First-principles data

[DFT-r2SCAN] trigonal Cu₂ZnBaP₂ [P3̄m1]: frequency of the lowest Γ-point optical mode (negative values denote imaginary frequencies) = 47.42 cm^-1
[DFT-r2SCAN] tetragonal AuRh₂Zr [P4/mmm]: frequency of the lowest Γ-point optical mode (negative values denote imaginary frequencies) = 120.8 cm^-1
[DFT-PBEsol] Sn4SiGe3 [Cm], +0.5% uniaxial strain along [001]: frequency of the lowest Γ-point optical mode (negative values denote imaginary frequencies) = 36.13 cm^-1
[PET-MAD-S 1.6 (machine-learned potential)] rhombohedral Zn₃Hg₂Se₄Te [R3m]: frequency of the lowest Γ-point optical mode (negative values denote imaginary frequencies) = 18.18 cm^-1
[DFT-PBEsol] tetragonal CuScO₂ [P4̄2₁m]: frequency of the lowest Γ-point optical mode (negative values denote imaginary frequencies) = -29.80 cm^-1
[DFT-r2SCAN] rhombohedral PbBaF₆ [R3̄m]: frequency of the lowest Γ-point optical mode (negative values denote imaginary frequencies) = -63.72 cm^-1
[DFT-r2SCAN] monoclinic Bi₂In₄Sr [C2/m]: frequency of the lowest Γ-point optical mode (negative values denote imaginary frequencies) = 25.71 cm^-1
[HSE06+D3] hexagonal Xe [P6₃/mmc], P = 4.5 GPa: frequency of the lowest Γ-point optical mode (negative values denote imaginary frequencies) = 40.09 cm^-1
[DFT-r2SCAN] rhombohedral Y₂CdSiO₆ [R3̄], with the lattice vectors of CdLa₂SiO₆: frequency of the lowest Γ-point optical mode (negative values denote imaginary frequencies) = 114.7 cm^-1
[DFT-r2SCAN] monoclinic HgSnSrO₂Br₂ [Cm]: frequency of the lowest Γ-point optical mode (negative values denote imaginary frequencies) = 51.50 cm^-1, average high-frequency dielectric constant = 4.591, polarization-averaged long-wavelength refractive index = 2.143
[DFT-PBEsol] orthorhombic Ni₄Mg₂AsP₃ [Amm2], applied [100]–[001] shear of +5.4%: frequency of the lowest Γ-point optical mode (negative values denote imaginary frequencies) = 73.24 cm^-1
[DFT-PBEsol] tetragonal Al₂Sr₃O₆ [I4/mmm], +0.8% isotropic strain within the (001) plane: frequency of the lowest Γ-point optical mode (negative values denote imaginary frequencies) = 98.07 cm^-1, mean κ_lat (T = 300 K) = 7.424 W/(m K), in-plane (⊥ c) lattice thermal conductivity at 300 K = 8.302 W/(m K), c-axis κ_lat at 300 K = 5.668 W/(m K), directionally averaged lattice thermal conductivity at 300 K without isotope scattering = 7.444 W/(m K)
[DFT-PBEsol] Sr3Ag2Mg2P4 [P-3m1]: frequency of the lowest Γ-point optical mode (negative values denote imaginary frequencies) = 57.04 cm^-1
[SevenNet-0 (machine-learned potential)] cubic Co₂Yb [Fd3̄m], +3% isotropic strain within the (001) plane: frequency of the lowest Γ-point optical mode (negative values denote imaginary frequencies) = -36.69 cm^-1
[DFT-PBEsol] InTiZnGa [Pmmm]: frequency of the lowest Γ-point optical mode (negative values denote imaginary frequencies) = 110.5 cm^-1, total EPC strength λ = 0.177, electronic mean free path at T = 300 K = 17.01 nm
[PET-OMat-S (machine-learned potential)] orthorhombic RuNb₄ [Fmmm]: frequency of the lowest Γ-point optical mode (negative values denote imaginary frequencies) = 74.36 cm^-1
[DFT-r2SCAN] Ni6BiSb [Cmmm]: frequency of the lowest Γ-point optical mode (negative values denote imaginary frequencies) = 65.31 cm^-1
[DFT-HSE06] tetragonal Sn₂InAg [P4/mmm], applied [100]–[001] shear of +4.5%: frequency of the lowest Γ-point optical mode (negative values denote imaginary frequencies) = 28.25 cm^-1
[PET-OMAD-S (machine-learned potential)] GaIn3As4 [P2/m]: frequency of the lowest Γ-point optical mode (negative values denote imaginary frequencies) = 16.76 cm^-1
[SevenNet-l3i5 (machine-learned potential)] Ge5STe4 [C2/m]: frequency of the lowest Γ-point optical mode (negative values denote imaginary frequencies) = -89.87 cm^-1
[DFT-HSE06] orthorhombic In₃Nb₅ [Cmmm]: frequency of the lowest Γ-point optical mode (negative values denote imaginary frequencies) = 111.1 cm^-1
[DFT-PBEsol] L12 Au₃Pt [Pm3̄m]: frequency of the lowest Γ-point optical mode (negative values denote imaginary frequencies) = 95.97 cm^-1, total EPC strength λ = 0.169, electronic mean free path at T = 300 K = 26.80 nm
[DFT-PBEsol] ZnC4H4O4 [C2]: frequency of the lowest Γ-point optical mode (negative values denote imaginary frequencies) = 95.10 cm^-1, average high-frequency dielectric constant = 2.525, polarization-averaged long-wavelength refractive index = 1.589
[DFT-PBEsol] tetragonal Sn₃Mn₄Ca₄Ge [I4mm], with the lattice vectors of Sr₄Mn₄Sn₃Ge: frequency of the lowest Γ-point optical mode (negative values denote imaginary frequencies) = 57.04 cm^-1